Calculated properties

[GFN1-xTB (tight binding)] In3GaN4 (space group No. 156), -0.8% uniaxial strain along [0001]: V/N = 16.1 A^3/atom
[revPBE+D3(BJ)] Cd2SeTe (space group No. 160), +2% biaxial strain in the (0001) plane (remark: without LO-TO splitting): top zone-centre optical mode = 178 cm-1
[LDA] ReMoS4, nanosheet: electron work function = 4.68 eV
[GW (G₀W₀@PBE)] sphalerite zinc telluride: calculated energy gap = 2.05 eV; vs measured: band gap = 2.26 eV (cubic, 300 K)
[PBEsol] CaWO3 (space group Pm-3m): ΔH_f = -2.37 eV atom⁻¹
[PET-OMAD-S (machine-learned potential)] TaNbC2 (space group No. 123): C44 = 100.3 GPa, Poisson's ratio (Voigt–Reuss–Hill average) = 0.289, longitudinal wave speed c_L in a polycrystal = 6.525 km/s, shear sound speed (polycrystalline) = 3.556 km/s, Debye temperature from elastic constants = 531.3 K
[HSE06@PBE] Ge2N2O (space group No. 36), +1.6% biaxial strain in the (001) plane: calculated direct gap E_g,dir = 4.148 eV
[PBE] Hf3Ti5Si8 (space group No. 6), +1.5% biaxial strain in the (001) plane: longest Ti–neighbour distance in the first coordination sphere = 2.824 Å, lattice strain perpendicular to the (001) planes = -0.778 %